Computed values

MoMnO4 in Cmmm, at 5 GPa by DFT (PBEsol) → density of states within about 0.2 eV of the Fermi energy 0.509 states/eV per atom, spin polarisation in the vicinity of the Fermi level -41.27 %, largest single-site spin moment (m_max) 2.302 μB
InGaPSb in R3m, #160 by r2SCAN meta-GGA → density of states within about 0.2 eV of the Fermi energy 0.123 states/eV per atom
CoCu in P3m1 by DFT (PBE) → density of states within about 0.2 eV of the Fermi energy 0.699 states/eV per atom, spin polarisation in the vicinity of the Fermi level -52.72 %, largest single-site spin moment (m_max) 1.646 μB
HfSiTe, sheet, +2% biaxial strain in its plane by DFT (PBEsol) (remark: doubtful) → density of states within about 0.2 eV of the Fermi energy 0.304 states/eV per atom, E_strained − E_unstrained 10.59 meV/atom
PdCo7 in Fmmm by r2SCAN meta-GGA → density of states within about 0.2 eV of the Fermi energy 0.850 states/eV per atom, spin polarisation in the vicinity of the Fermi level -71.63 %, largest single-site spin moment (m_max) 1.942 μB
CoCu3Sn4 in P3m1, on the lattice of CoCu3In4 by DFT (PBEsol) → density of states within about 0.2 eV of the Fermi energy 0.597 states/eV per atom, spin polarisation in the vicinity of the Fermi level -26.85 %, largest single-site spin moment (m_max) 0.893 μB
Fe2SSe in P4/nmm, +1.5% biaxial strain in the (001) plane by rev-vdW-DF2 (remark: doubtful) → density of states within about 0.2 eV of the Fermi energy 0.628 states/eV per atom, E_strained − E_unstrained 4.405 meV/atom, average in-plane stress (tensile positive) 2.768 GPa
TiCu in R-3m by DFT (PBE) → density of states within about 0.2 eV of the Fermi energy 1.213 states/eV per atom, Fermi velocity averaged over the Fermi surface 3.189 10⁵ m/s
CaCu2Si2 in I4/mmm, #139 by DFT (PBE) → density of states within about 0.2 eV of the Fermi energy 0.311 states/eV per atom
AuZr2 in I4/mmm, #139 by DFT (PBE) → density of states within about 0.2 eV of the Fermi energy 0.528 states/eV per atom
rutile-type tungsten dioxide by DFT (PBE) → density of states within about 0.2 eV of the Fermi energy 0.283 states/eV per atom
Mn3Co3GaGe in P4mm, #99 by r2SCAN meta-GGA → density of states within about 0.2 eV of the Fermi energy 0.773 states/eV per atom, spin polarisation in the vicinity of the Fermi level -28.30 %, largest single-site spin moment (m_max) 2.974 μB
lithium nickel oxide in C2/m, #12 by DFT (PBEsol) (remark: doubtful) → density of states within about 0.2 eV of the Fermi energy 0.264 states/eV per atom, spin polarisation in the vicinity of the Fermi level 97.34 %
ordered W0.5Mo0.5N in P3m1, #156 by DFT (PBE) → density of states within about 0.2 eV of the Fermi energy 0.658 states/eV per atom, Fermi velocity averaged over the Fermi surface 3.129 10⁵ m/s
Li2ScVRh4 in R-3m, #166 by MS2 → density of states within about 0.2 eV of the Fermi energy 0.617 states/eV per atom
ZrRuPtSi2 in I-4m2, #119 by MS2 → density of states within about 0.2 eV of the Fermi energy 0.357 states/eV per atom
dyscrasite (Ag3Sb) in Pmm2, #25, under uniaxial strain of +2% in the [001] direction by DFT (PBEsol) → density of states within about 0.2 eV of the Fermi energy 0.282 states/eV per atom, Fermi velocity averaged over the Fermi surface 9.373 10⁵ m/s, uniaxial stress (tension positive) 1.145 GPa
C15 ZrZn2 in Fd-3m by DFT-LDA → density of states within about 0.2 eV of the Fermi energy 1.232 states/eV per atom
rock-salt InSb in Fm-3m by DFT (PBEsol) → density of states within about 0.2 eV of the Fermi energy 0.619 states/eV per atom, Fermi velocity averaged over the Fermi surface 10.21 10⁵ m/s
TaVSe5 in I4mm, #107, at 1.5 gigapascals by PW91 → density of states within about 0.2 eV of the Fermi energy 0.551 states/eV per atom, spin polarisation in the vicinity of the Fermi level 35.55 %, largest single-site spin moment (m_max) 0.941 μB
CuSbF4 in Cmmm, #65, at 3 gigapascals by DFT-LDA (remark: doubtful) → density of states within about 0.2 eV of the Fermi energy 0.504 states/eV per atom
PtCd2Zn in P4/mmm, #123, under uniaxial strain of +2% in the [001] direction by DFT (PBE) → density of states within about 0.2 eV of the Fermi energy 0.343 states/eV per atom, Fermi velocity averaged over the Fermi surface 9.735 10⁵ m/s
IrCoGeSi in P21, #4, under uniaxial strain of +1% in the [001] direction by DFT-LDA (remark: doubtful: the average over energy may be far from the value at the Fermi level itself, and can even change the other way) → density of states within about 0.2 eV of the Fermi energy 0.350 states/eV per atom
PdWS2Se2 in P2/m by r²SCAN+rVV10 → density of states within about 0.2 eV of the Fermi energy 0.552 states/eV per atom
MoVP2 in Imm2 by DFT (PBEsol) → density of states within about 0.2 eV of the Fermi energy 0.519 states/eV per atom, Fermi velocity averaged over the Fermi surface 3.745 10⁵ m/s
RhFe in Cmmm by DFT-LDA → density of states within about 0.2 eV of the Fermi energy 1.393 states/eV per atom, Fermi velocity averaged over the Fermi surface 3.598 10⁵ m/s, spin polarisation in the vicinity of the Fermi level -18.98 %, largest single-site spin moment (m_max) 2.522 μB [lab value: RhFe (CsCl type, Pm-3m): ordered moment 3.3 μB (for Fe, antiferromagnetic phase, neutron diffraction)]
MgZrInC in P-6m2, #187 by rev-vdW-DF2 → density of states within about 0.2 eV of the Fermi energy 0.322 states/eV per atom
GeSiCSn in Pmm2, #25 by rSCAN → density of states within about 0.2 eV of the Fermi energy 0.247 states/eV per atom, Fermi velocity averaged over the Fermi surface 8.789 10⁵ m/s
ZrTi2N3 in Immm, #71 by r²SCAN+rVV10 → density of states within about 0.2 eV of the Fermi energy 0.410 states/eV per atom
HfTaAlC in P-3m1, +2.4% uniaxial strain along [0001] by DFT (PBEsol) → density of states within about 0.2 eV of the Fermi energy 0.333 states/eV per atom
omega-Ta in P6/mmm by r2SCAN meta-GGA (remark: doubtful: the average over energy may be far from the value at the Fermi level itself, and can even change the other way) → density of states within about 0.2 eV of the Fermi energy 0.986 states/eV per atom
Ti4Ge3C in P-43m, #215 by DFT-LDA → density of states within about 0.2 eV of the Fermi energy 0.816 states/eV per atom